Task: estimate the LAK on r2SCAN geometries result for an O atom (bonded to 2 In and 1 Ga; 3.01 Å from the defect) at an O vacancy holding two H (charge 0; as two H on metals; the missing O was bonded to 2 In, 1 Ga and 1 Zn; nearest metals Ga at 1.8 Å, In at 2.2 Å, In at 2.3 Å, Zn at 2.3 Å and In at 3.6 Å) in a-InGaZnO4 (cooling rate 270 K/ps) (remark: such values missed their lab check; a learned potential made the glass).
Answer: quadrupole coupling C_Q of ¹⁷O 4.28 MHz